Computed values

Compound; Symmetry; Functional; Heat of formation [eV per atom]
triclinic SrHfV₂O₈; P1̄; r2SCAN; -3.04